First-principles data

When Ni7 Pd5 (space group Cmmm, #65) is calculated with PET-OMat-S (machine-learned potential), the volume is 12.8 Å³/atom.